{"formula": "Li2GaAlSe2S2", "sg": "C2", "case": "on the lattice of Li2InAlSe2S2", "xc": "DFT (r2SCAN)", "remark": "without LO-TO splitting", "highest phonon wavenumber at q = 0 (without LO–TO splitting) [cm⁻¹]": 409}
{"formula": "SnCdSeTe", "sg": "R3m", "xc": "DFT (PBEsol)", "remark": "without LO-TO splitting", "highest phonon wavenumber at q = 0 (without LO–TO splitting) [cm⁻¹]": 180}
{"formula": "MnMo2Ti", "sg": "F-43m", "case": "using the WMo2Mn cell parameters", "xc": "DFT (r2SCAN)", "remark": "without LO-TO splitting", "highest phonon wavenumber at q = 0 (without LO–TO splitting) [cm⁻¹]": 287}
{"formula": "Ga2AlNAs2", "sg": "Imm2", "case": "uniaxial [100] strain of +2.25%", "xc": "DFT (PBEsol)", "remark": "without LO-TO splitting", "highest phonon wavenumber at q = 0 (without LO–TO splitting) [cm⁻¹]": 438}
{"formula": "Y2Ba2O5", "sg": "C2/m", "xc": "DFT (PBEsol)", "remark": "without LO-TO splitting", "highest phonon wavenumber at q = 0 (without LO–TO splitting) [cm⁻¹]": 504}
{"formula": "InZn2Y3", "sg": "P4/mmm", "xc": "SevenNet-0 (machine-learned potential)", "remark": "without LO-TO splitting", "highest phonon wavenumber at q = 0 (without LO–TO splitting) [cm⁻¹]": 126}
{"formula": "CuLaBaO4", "sg": "I4mm", "xc": "MACE-MPA-0 (machine-learned potential)", "remark": "without LO-TO splitting", "highest phonon wavenumber at q = 0 (without LO–TO splitting) [cm⁻¹]": 519}
{"formula": "BaMg2P2O8", "sg": "R-3", "xc": "PET-OMat-S+D3(BJ) (machine-learned potential)", "remark": "without LO-TO splitting", "highest phonon wavenumber at q = 0 (without LO–TO splitting) [cm⁻¹]": 1131}
{"formula": "InAgLi2Cl6", "sg": "R3", "xc": "DFT (r2SCAN)", "remark": "without LO-TO splitting", "highest phonon wavenumber at q = 0 (without LO–TO splitting) [cm⁻¹]": 279}
{"formula": "W2SO5", "sg": "P4mm", "case": "biaxially strained by +0.5% in the (110) plane", "xc": "DFT (PBEsol)", "remark": "doubtful: it relaxed to a cell whose proportions differ from the given one's by over 8%; without LO-TO splitting", "highest phonon wavenumber at q = 0 (without LO–TO splitting) [cm⁻¹]": 1034}
{"formula": "CdSn4SeTe4", "sg": "R3m", "case": "using the Sn4GeSeTe4 cell parameters", "xc": "SevenNet-0 (machine-learned potential)", "remark": "without LO-TO splitting", "highest phonon wavenumber at q = 0 (without LO–TO splitting) [cm⁻¹]": 151}
{"formula": "Pd7Ir", "sg": "Fm-3m", "xc": "MACE-MPA-0 (machine-learned potential)", "remark": "without LO-TO splitting", "highest phonon wavenumber at q = 0 (without LO–TO splitting) [cm⁻¹]": 215}
{"formula": "In5N3P2", "sg": "R3m", "xc": "DFT (r2SCAN)", "remark": "without LO-TO splitting", "highest phonon wavenumber at q = 0 (without LO–TO splitting) [cm⁻¹]": 547}
{"formula": "AgIn2BiI6", "sg": "R3", "xc": "DFT (r2SCAN)", "remark": "without LO-TO splitting", "highest phonon wavenumber at q = 0 (without LO–TO splitting) [cm⁻¹]": 120}
{"formula": "BaNaSF", "sg": "P4/nmm", "xc": "DFT (PBEsol)", "remark": "without LO-TO splitting", "highest phonon wavenumber at q = 0 (without LO–TO splitting) [cm⁻¹]": 318}
{"formula": "Li3Zn", "sg": "Pm-3m", "case": "using the ZnAg3 cell parameters", "xc": "PET-OMAD-S (machine-learned potential)", "remark": "without LO-TO splitting", "highest phonon wavenumber at q = 0 (without LO–TO splitting) [cm⁻¹]": 408}